## H-terminated Si(110) (apart from the reaction site), band of the twist of GeH2 bonded to Ge and Si (one mode per cell) at the reacting site after the step Ge2H6(g) → Ge2H5* + H* (at two bonded surface atoms (bare Si and bare Si)), cell covering 1.3 square nanometres
GGA-PBEsol results
remark: not checked against measurements; the product may have lower forms
infrared intensity (per cell, field normal to the surface): 1.8 km/mol

## (101) surface of α-cristobalite SiO2 with 4.9 Q³ silanols/nm², band of the Si-O stretch of OH bonded to Si (mixed with the bend of OH bonded to Si; the lower in wavenumber of 2 such; 2 modes per cell) at the reacting site after the step O-H* + SiMe3(OEt) → O-SiMe2(OEt)* + CH4, cell covering 1.6 square nanometres
r2SCAN+rVV10 results
remark: not checked against measurements; the product may have lower forms
infrared intensity (per cell, field normal to the surface): 210 km/mol

## β-Si3N4(0001) with 6.0 NH2 and 6.0 NH per nm², band of the bend of NH bonded to two Si (the lower in wavenumber of 2 such; 2 modes per cell) at the reacting site before the step N-H* + MoF6 → N-MoF5* + HF, 1.5 nm² cell
rev-vdW-DF2 results
remark: not checked against measurements; other bonds also changed, which the equation doesn't show
infrared intensity (per cell, field normal to the surface): 0.3 km/mol

## amorphous InGaZnO4 slab bearing 6.9 OH per square nanometer of surface, band of the antisymmetric C-H stretch of CH3 bonded to C (mixed with the antisymmetric C-H stretch of CH2 bonded to C and Zn; 3 modes per cell) at the reacting site before the step O-H* + O-ZnEt* → (O)2Zn* + C2H6 (earlier: ZnEt2 binds at O-H and loses Et as C2H6), cell covering 1.2 square nanometres
rev-vdW-DF2 results
remark: not checked against measurements; one small patch, and a learned potential made the glass
infrared intensity (per cell, field normal to the surface): 27 km/mol

## clean Mo(110) surface, band of the bend of CH bonded to two C and two Mo (mixed with the bend of CH bonded to two C and Mo; skeletal bend at CH bonded to two C and two Mo; the highest in wavenumber of 3 such; one mode per cell) at the reacting site after the step aniline → NHPh* + H* (aniline dissociates at a bond to H), cell covering 1.1 square nanometres
rev-vdW-DF2 results
remark: not checked against measurements; the product may have lower forms
infrared intensity (per cell, field normal to the surface): 0.6 km/mol